MgNiSi [Pnma, no. 62] by r2SCAN meta-GGA -> states at the Fermi level per eV per atom of its element (Ni 3d) 0.44, states at the Fermi level per eV per atom of its element (Si 3p) 0.44
CaMn2P2 [I4/mmm] by r2SCAN meta-GGA -> mean electron effective mass 0.93 m_e
In2TeCl [Pmmn] by r2SCAN+rVV10 -> electrons per atom (filled shells, In 5s) 1.7, band centre from the Fermi level (filled shells, In 5s) -3.97 eV, electrons per atom (filled shells, In 5p) 1.2, electrons per atom (filled shells, Te 5s) 1.7, band centre from the Fermi level (filled shells, Te 5s) -11.51 eV, electrons per atom (filled shells, Te 5p) 4.3
TlBa2Cr2F11 [I4/mmm, no. 139] by r2SCAN+U -> formation energy -3.39 eV/atom
Cs2RbCo2F7 [Imm2] by r2SCAN+U -> volume 16.8 Å³/atom
CaAu2Zn9 [I41/amd, no. 141] by r2SCAN meta-GGA -> resistivity times mean free path along worst axis 24.9 ×10⁻¹⁶ Ω m²
LiGeSbSe3 [P3m1] by r2SCAN + spin-orbit coupling -> valence spin splitting 75 meV, conduction spin splitting 48 meV, conduction spin splitting coefficient α 0.88 eV Å
ErNiB4 [I4/mmm, no. 139] by r2SCAN meta-GGA -> mean Bader basin volume (Er) 13.5 Å³, mean Bader basin volume (Ni) 11.2 Å³, mean Bader basin volume (B) 8.6 Å³
ordered RbYTe1.5S0.5 [P3m1, no. 156] by r2SCAN+rVV10 shifted to the HSE06 gap -> refractive index at long wavelengths 2.41, electronic permittivity 5.83, refractive index at 589 nm 2.67, birefringence at long wavelengths 0.121, birefringence at 589 nm 0.234, onset of direct absorption at 1 per μm 2.80 eV
Ni4IrPt3 [C2/m, no. 12] by r2SCAN meta-GGA -> bulk modulus 243 GPa
Sc4TiRu5 [P4/mmm, no. 123] by r2SCAN meta-GGA -> volume 15.9 Å³/atom
Rb2IrBr4F2 [I4/mmm, no. 139] by r2SCAN+rVV10 shifted to the HSE06 gap -> refractive index at 589 nm (across c) 1.88, refractive index at 589 nm (along c) 1.53
Pd2Au3Bi4 [C2/m] by r2SCAN meta-GGA -> width of hyperbolic range 0.00 eV, mean interband ε2 from 800 to 2500 nm 42
MnAl10 [Fd-3m, no. 227] by r2SCAN meta-GGA -> electrons per atom (filled shells, Mn 3d) 6.1, band centre from the Fermi level (filled shells, Mn 3d) -2.53 eV, electrons per atom (filled shells, Al 3p) 2.1, band centre from the Fermi level (filled shells, Al 3p) -4.36 eV
Eu3In2P4 [Pnnm] by r2SCAN+rVV10 -> sunlight absorbed by an opaque piece 67 %, daylight through a 10 nm film 54 %, width of hyperbolic range 0.00 eV, mean interband ε2 from 800 to 2500 nm 9.0
Sr3Mg7Pd4 [C2/m, no. 12] by r2SCAN meta-GGA -> nearest neighbours (Mg–Pd) 2.69 Å, nearest neighbours (Sr–Pd) 3.17 Å
Na2WO2F4 [Pbcn, no. 60] by r2SCAN meta-GGA -> formation energy -2.84 eV/atom
ZnMnTeO6 [P-31c] by r2SCAN+U -> shear modulus 66.5 GPa, Young's modulus 174 GPa, Poisson ratio 0.31, density 5.92 g/cm³, hydrostatic bulk modulus 143 GPa, universal anisotropy index 1.2
Y2NiAuAl4 [Amm2] by r2SCAN meta-GGA -> mean Bader charge (Y) 1.60 e, mean Bader charge (Ni) -2.70 e, mean Bader charge (Au) -3.54 e, mean Bader charge (Al) 0.76 e
ScHfPt2 [Cmcm, no. 63] by r2SCAN meta-GGA -> nearest neighbours (Hf–Pt) 2.68 Å, nearest neighbours (Sc–Pt) 2.75 Å
Ca2Pt8Si [Amm2, no. 38] by r2SCAN meta-GGA -> permittivity at 633 nm (ε1) -7.9, permittivity at 633 nm (ε2) 24
C26H10N4S4 [P-1, no. 2] by r2SCAN+rVV10 -> energy above hull 326 meV/atom, cohesive energy 5.60 eV/atom, density 1.66 g/cm³
Ag3Zn2F7 [I4/mmm, no. 139] by r2SCAN meta-GGA -> volume 13.2 Å³/atom
LaAl3AmO7 [P21, no. 4] by r2SCAN meta-GGA -> mean Bader basin volume (La) 18.6 Å³, mean Bader basin volume (Al) 3.5 Å³, mean Bader basin volume (Am) 21.4 Å³, mean Bader basin volume (O) 16.1 Å³
Li3In3CrCl8 [C2/m] by r2SCAN+U shifted to the HSE06 gap -> computed onset above band gap 0.73 eV, onset of direct absorption at 10 per μm 3.46 eV, direct absorption at 589 nm 0.029 per μm, efficiency of an ideal solar cell 0.5 μm thick by direct absorption 7.2 %
C11H12O2S2 [P21] by r2SCAN+rVV10 shifted to the HSE06 gap -> refractive index at 589 nm (at 35° from c) 1.66, refractive index at 589 nm (along b) 1.89, refractive index at 589 nm (at 46° from a) 2.14
Zr2NiPd [Amm2, no. 38] by r2SCAN meta-GGA -> absorption of a small sphere in water (400 to 700 nm) 14 μm²/μm³, absorption of a small sphere in water (700 to 1350 nm) 5.1 μm²/μm³
K2NaAlBi2 [Ibam, no. 72] by HSE06 hybrid DFT -> computed band gap 1.10 eV
Mg2Ni2AuZn5 [P4/mbm, no. 127] by r2SCAN meta-GGA -> quadrupole coupling size (Ni) 3.26 MHz, highest NQR line (Ni) 1.88 MHz
C2H4AgN3S2 [P21/c, no. 14] by HSE06 hybrid DFT -> computed least direct gap 3.73 eV, computed band gap with spin-orbit coupling 3.71 eV
Hf2NiAsP [P63/mmc, no. 194] by r2SCAN meta-GGA (remark: metallic, and in good metals electrons carry most of the heat) -> bulk over shear modulus 1.96, longitudinal sound speed 5.13 km/s, transverse sound speed 2.83 km/s, mean sound speed 3.15 km/s, Debye temperature 371 K, minimum lattice thermal conductivity 0.94 W/(m K)
NbV2 [P63/mmc] by r2SCAN meta-GGA -> volume 15.1 Å³/atom